compound, symmetry, system, theory, remark, result
InV₂O₅ (110) surface, "Cmcm, no. 63", -, r2SCAN, -, surface energy 1.03 J/m2
Na₄Mn₃Sb₂O₁₀, "P1̄, no. 2", -, r2SCAN+U, the magnetic order is undecided, largest atomic moment 4.20 μB; magnetisation 0.26 T; lead of parallel spins over the best other order -24 meV per magnetic atom
YTa2N4, Pnma, (001) surface, r2SCAN, -, work function 2.99 eV
CdI2-type SnSe₂, -, -, r2SCAN+rVV10, -, net moment 0.00 μB/atom
Gd₂Ni₂Cl, "P6₃/mmc, no. 194", temperature: 300, Boltzmann equation in r2SCAN+rVV10, "without scattering by electrons or spins; metallic, and in good metals electrons carry most of the heat; the lattice part leaves out scattering by electrons, so may be too high", mean lattice thermal conductivity in r2SCAN with dispersion forces at 300 K 1.63 W/(m K); lattice thermal conductivity in its worst direction at 300 K by the Boltzmann equation in r2SCAN 0.60 W/(m K); ratio of the best direction's lattice thermal conductivity to the worst's at 300 K by the Boltzmann equation in r2SCAN 3.55
SrMgCu₁₀, "Pmmm, no. 47", -, r2SCAN, -, bulk modulus 105 GPa
La₄Sn₂O, "I4/mmm, no. 139", -, r2SCAN, -, ratio of the second-greatest to the greatest of the three principal plasma energies 1; share of sunlight that a flat surface absorbs 54 %; transmittance of daylight through a film 10 nm thick 35 %; plasmonic quality −ε1/ε2 at 633 nm 0.00; reflectance at 633 nm 41 %; contrast of the reflectance between polarisations at 633 nm 5 points
Sr₈Sc₄Ga₄O₁₉, "Cm, no. 8", -, r2SCAN, -, net moment 0.00 μB/atom